Simulation summary

cubic Co1 Fe1 Sc1 Zr1 (F-43m, cubic) was studied in r²SCAN, where its unscreened Drude plasma energy equals 3.41 eV, its lowest-energy plasmon equals 14.27 eV, its solar absorptance of an opaque sample equals 44 %, its daylight transmission at 10 nm thickness equals 24 % and its absorptive part ε2 of the interband dielectric function averaged from 800 to 2500 nm equals 32. tetragonal Ag8 Ge1 (I4/mmm, tetragonal) was studied in r²SCAN, where its unscreened Drude plasma energy equals 6.03 eV, its lowest principal unscreened plasma frequency equals 5.77 eV, its plasmonic figure of merit −ε′/ε″ at 633 nm equals 1.9, its solar absorptance of an opaque sample equals 19 %, its daylight transmission at 10 nm thickness equals 34 % and its bandwidth of hyperbolic dispersion equals 0.00 eV. monoclinic Ba2 Pt3 Sr2 (C2/m, monoclinic) was studied in r²SCAN, where its unscreened Drude plasma energy equals 1.95 eV, its lowest principal unscreened plasma frequency equals 1.68 eV, its lowest-energy plasmon equals 9.24 eV, its solar absorptance of an opaque sample equals 57 %, its daylight transmission at 10 nm thickness equals 44 % and its bandwidth of hyperbolic dispersion equals 0.00 eV. Within r²SCAN, tetragonal Ru1 Ta5 (P4/mmm, tetragonal) is found to have an unscreened Drude plasma energy of 6.04 eV, a lowest principal unscreened plasma frequency of 4.11 eV, a lowest-energy plasmon of 22.50 eV, a plasmonic figure of merit −ε′/ε″ at 633 nm of 0.21, a solar absorptance of an opaque sample of 36 % and a daylight transmission at 10 nm thickness of 20 %. Within r²SCAN, orthorhombic Au4 Ge2 Y1 (Cmmm, orthorhombic) is found to have an unscreened Drude plasma energy of 5.85 eV, a lowest principal unscreened plasma frequency of 5.59 eV, a lowest-energy plasmon of 12.99 eV, a plasmonic figure of merit −ε′/ε″ at 633 nm of 0.26, a solar absorptance of an opaque sample of 37 % and a daylight transmission at 10 nm thickness of 28 %. Within r²SCAN, Sc5Zn2Sn (I4/mcm) is found to have an unscreened Drude plasma energy of 1.87 eV, a lowest principal unscreened plasma frequency of 1.48 eV, a lowest-energy plasmon of 13.76 eV, a plasmonic figure of merit −ε′/ε″ at 633 nm of 0.20, a solar absorptance of an opaque sample of 45 % and a daylight transmission at 10 nm thickness of 40 %. hexagonal B4 Ca1 Zr1 (P6/mmm, hexagonal) was studied in r²SCAN, where its unscreened Drude plasma energy equals 4.31 eV, its lowest principal unscreened plasma frequency equals 3.70 eV, its lowest-energy plasmon equals 18.70 eV, its onset of interband transitions equals 0.31 eV, its solar absorptance of an opaque sample equals 56 % and its daylight transmission at 10 nm thickness equals 36 %. Within r²SCAN, cubic Ca2 In1 Sn1 (Fm-3m, cubic) is found to have an unscreened Drude plasma energy of 6.04 eV, a lowest-energy plasmon of 11.57 eV, a plasmonic figure of merit −ε′/ε″ at 633 nm of 0.89, a solar absorptance of an opaque sample of 32 %, a daylight transmission at 10 nm thickness of 40 % and an absorptive part ε2 of the interband dielectric function averaged from 800 to 2500 nm of 21. cubic Cu3 Ga8 Pd1 (Pm-3m, cubic) was studied in r²SCAN, where its unscreened Drude plasma energy equals 7.32 eV, its lowest-energy plasmon equals 14.57 eV, its plasmonic figure of merit −ε′/ε″ at 633 nm equals 0.43, its solar absorptance of an opaque sample equals 22 %, its daylight transmission at 10 nm thickness equals 17 % and its absorptive part ε2 of the interband dielectric function averaged from 800 to 2500 nm equals 51. Within r²SCAN, orthorhombic ordered VW1.5Mo1.5 (Immm, orthorhombic) is found to have an unscreened Drude plasma energy of 6.40 eV, a lowest principal unscreened plasma frequency of 5.72 eV, a lowest-energy plasmon of 10.78 eV, a plasmonic figure of merit −ε′/ε″ at 633 nm of 0.11, a solar absorptance of an opaque sample of 35 % and a daylight transmission at 10 nm thickness of 17 %. Within r²SCAN, tetragonal Fe1 Ru4 Ti3 (P4/mmm, tetragonal) is found to have an unscreened Drude plasma energy of 4.45 eV, a lowest principal unscreened plasma frequency of 4.23 eV, a lowest-energy plasmon of 10.63 eV, a solar absorptance of an opaque sample of 43 %, a daylight transmission at 10 nm thickness of 11 % and a bandwidth of hyperbolic dispersion of 0.00 eV. Ag15In4Al (P4/mmm) was studied in r²SCAN, where its unscreened Drude plasma energy equals 7.95 eV, its lowest principal unscreened plasma frequency equals 7.73 eV, its plasmonic figure of merit −ε′/ε″ at 633 nm equals 2.5, its solar absorptance of an opaque sample equals 16 %, its daylight transmission at 10 nm thickness equals 36 % and its bandwidth of hyperbolic dispersion equals 0.00 eV. monoclinic Rh4 Sb1 Si3 (Pm, monoclinic) was studied in r²SCAN, where its unscreened Drude plasma energy equals 3.44 eV, its lowest principal unscreened plasma frequency equals 1.67 eV, its lowest-energy plasmon equals 20.01 eV, its solar absorptance of an opaque sample equals 53 %, its daylight transmission at 10 nm thickness equals 21 % and its bandwidth of hyperbolic dispersion equals 0.46 eV. Pd8In2Ge (Immm) was studied in r²SCAN, where its unscreened Drude plasma energy equals 4.88 eV, its lowest principal unscreened plasma frequency equals 4.11 eV, its plasmonic figure of merit −ε′/ε″ at 633 nm equals 0.55, its solar absorptance of an opaque sample equals 34 %, its daylight transmission at 10 nm thickness equals 29 % and its bandwidth of hyperbolic dispersion equals 0.00 eV. Within r²SCAN, tetragonal B2 Mo5 P1 (I4/mcm, tetragonal) is found to have an unscreened Drude plasma energy of 5.00 eV, a plasmonic figure of merit −ε′/ε″ at 633 nm of 0.88, a solar absorptance of an opaque sample of 29 %, a daylight transmission at 10 nm thickness of 25 %, a bandwidth of hyperbolic dispersion of 0.00 eV and an absorptive part ε2 of the interband dielectric function averaged from 800 to 2500 nm of 75. cubic Sb1 Ta3 (Pm-3n, cubic) was studied in r²SCAN, where its unscreened Drude plasma energy equals 2.61 eV, its lowest-energy plasmon equals 21.26 eV, its solar absorptance of an opaque sample equals 43 %, its daylight transmission at 10 nm thickness equals 18 % and its absorptive part ε2 of the interband dielectric function averaged from 800 to 2500 nm equals 42. hexagonal Ca1 Pt5 (P6/mmm, hexagonal) was studied in r²SCAN, where its unscreened Drude plasma energy equals 5.13 eV, its lowest principal unscreened plasma frequency equals 4.77 eV, its lowest-energy plasmon equals 21.22 eV, its plasmonic figure of merit −ε′/ε″ at 633 nm equals 0.57, its solar absorptance of an opaque sample equals 30 % and its daylight transmission at 10 nm thickness equals 23 %. Within r²SCAN, orthorhombic Ir2 Mg2 Zr1 (Cmmm, orthorhombic) is found to have an unscreened Drude plasma energy of 4.45 eV, a lowest principal unscreened plasma frequency of 2.90 eV, a lowest-energy plasmon of 11.82 eV, a plasmonic figure of merit −ε′/ε″ at 633 nm of 0.02, a solar absorptance of an opaque sample of 40 % and a daylight transmission at 10 nm thickness of 20 %. tetragonal Ag12 Ga1 Zn3 (P4/mmm, tetragonal) was studied in r²SCAN, where its unscreened Drude plasma energy equals 7.68 eV, its lowest principal unscreened plasma frequency equals 7.37 eV, its plasmonic figure of merit −ε′/ε″ at 633 nm equals 2.6, its solar absorptance of an opaque sample equals 13 %, its daylight transmission at 10 nm thickness equals 39 % and its bandwidth of hyperbolic dispersion equals 0.00 eV. tetragonal Ce1 Ge2 Pd2 (I4/mmm, tetragonal) was studied in r²SCAN, where its unscreened Drude plasma energy equals 4.08 eV, its lowest principal unscreened plasma frequency equals 3.61 eV, its lowest-energy plasmon equals 14.94 eV, its plasmonic figure of merit −ε′/ε″ at 633 nm equals 0.43, its solar absorptance of an opaque sample equals 43 % and its daylight transmission at 10 nm thickness equals 44 %. Within r²SCAN, orthorhombic Ni5 Pd1 Zn6 (Cmmm, orthorhombic) is found to have an unscreened Drude plasma energy of 6.36 eV, a lowest principal unscreened plasma frequency of 5.43 eV, a lowest-energy plasmon of 12.35 eV, a plasmonic figure of merit −ε′/ε″ at 633 nm of 0.49, a solar absorptance of an opaque sample of 37 % and a daylight transmission at 10 nm thickness of 33 %. hexagonal Ag3 Sc5 (P6_3/mcm, hexagonal) was studied in r²SCAN, where its unscreened Drude plasma energy equals 2.02 eV, its lowest principal unscreened plasma frequency equals 1.92 eV, its lowest-energy plasmon equals 11.08 eV, its plasmonic figure of merit −ε′/ε″ at 633 nm equals 0.30, its solar absorptance of an opaque sample equals 42 % and its daylight transmission at 10 nm thickness equals 35 %. Within r²SCAN, CaIr4Si2 (P42/mnm) is found to have an unscreened Drude plasma energy of 3.33 eV, a lowest principal unscreened plasma frequency of 2.85 eV, a lowest-energy plasmon of 16.48 eV, a solar absorptance of an opaque sample of 47 %, a daylight transmission at 10 nm thickness of 21 % and a bandwidth of hyperbolic dispersion of 0.00 eV. tetragonal Ir4 La2 Sb3 Zn1 (P-4m2, tetragonal) was studied in r²SCAN, where its unscreened Drude plasma energy equals 3.13 eV, its lowest principal unscreened plasma frequency equals 2.14 eV, its lowest-energy plasmon equals 15.42 eV, its solar absorptance of an opaque sample equals 50 %, its daylight transmission at 10 nm thickness equals 29 % and its bandwidth of hyperbolic dispersion equals 0.00 eV. orthorhombic Ag3 Ba1 Zn2 (Cmcm, orthorhombic) was studied in r²SCAN, where its unscreened Drude plasma energy equals 3.94 eV, its lowest principal unscreened plasma frequency equals 2.83 eV, its lowest-energy plasmon equals 7.64 eV, its plasmonic figure of merit −ε′/ε″ at 633 nm equals 0.94, its solar absorptance of an opaque sample equals 31 % and its daylight transmission at 10 nm thickness equals 31 %. Within r²SCAN, rhombohedral Ge1 Sc2 Zn16 (R3m, rhombohedral) is found to have an unscreened Drude plasma energy of 4.03 eV, a lowest principal unscreened plasma frequency of 3.77 eV, a lowest-energy plasmon of 13.06 eV, a solar absorptance of an opaque sample of 36 %, a daylight transmission at 10 nm thickness of 14 % and a bandwidth of hyperbolic dispersion of 0.00 eV. cubic Ir2 Mg3 Si1 (Fd-3m, cubic) was studied in r²SCAN, where its unscreened Drude plasma energy equals 2.89 eV, its lowest-energy plasmon equals 19.39 eV, its solar absorptance of an opaque sample equals 48 %, its daylight transmission at 10 nm thickness equals 25 % and its absorptive part ε2 of the interband dielectric function averaged from 800 to 2500 nm equals 26. rhombohedral Cu3 Rh3 Se8 (R-3m, rhombohedral) was studied in r²SCAN, where its unscreened Drude plasma energy equals 2.27 eV, its lowest principal unscreened plasma frequency equals 1.90 eV, its lowest-energy plasmon equals 19.49 eV, its solar absorptance of an opaque sample equals 54 %, its daylight transmission at 10 nm thickness equals 30 % and its bandwidth of hyperbolic dispersion equals 0.00 eV. Within r²SCAN, orthorhombic In2 Pd3 Zn1 Zr3 (Amm2, orthorhombic) is found to have an unscreened Drude plasma energy of 2.71 eV, a lowest principal unscreened plasma frequency of 1.16 eV, a lowest-energy plasmon of 12.95 eV, a solar absorptance of an opaque sample of 44 %, a daylight transmission at 10 nm thickness of 19 % and a bandwidth of hyperbolic dispersion of 0.17 eV. Within r²SCAN, YIrSi2 (Immm) is found to have an unscreened Drude plasma energy of 3.38 eV, a lowest principal unscreened plasma frequency of 2.57 eV, a lowest-energy plasmon of 18.89 eV, a solar absorptance of an opaque sample of 51 %, a daylight transmission at 10 nm thickness of 32 % and a bandwidth of hyperbolic dispersion of 0.00 eV. Within r²SCAN, orthorhombic Cu1 Mg3 Zn2 (Cmcm, orthorhombic) is found to have an unscreened Drude plasma energy of 6.32 eV, a lowest principal unscreened plasma frequency of 5.60 eV, a lowest-energy plasmon of 11.99 eV, a plasmonic figure of merit −ε′/ε″ at 633 nm of 1.4, a solar absorptance of an opaque sample of 18 % and a daylight transmission at 10 nm thickness of 18 %. orthorhombic Mg8 Pd2 Pt1 (Immm, orthorhombic) was studied in r²SCAN, where its unscreened Drude plasma energy equals 5.42 eV, its lowest principal unscreened plasma frequency equals 3.93 eV, its lowest-energy plasmon equals 12.68 eV, its plasmonic figure of merit −ε′/ε″ at 633 nm equals 1.8, its solar absorptance of an opaque sample equals 25 % and its daylight transmission at 10 nm thickness equals 41 %.